- monoclinic K2NpSbSe4 [P2/m, No. 10]: r²SCAN+rVV10 electron density of states mass 0.39 m_e, effective density of conduction states at 300 K 6.2e+18 per cm³, distance to the next conduction band of its spin 0.82 eV, distance to the conduction bottom of the other spin 0.02 eV, hole mass 0.92 m_e, hole density of states mass 2.3 m_e
- tetragonal BaGa2IrRh [P4/nmm, No. 129]: r2SCAN meta-GGA interband ε2 (0.5 eV) 51, interband ε2 (0.75 eV) 28, interband ε2 (1 eV) 30, interband ε2 (1.25 eV) 28, interband ε2 (1.5 eV) 29, interband ε2 (2 eV) 20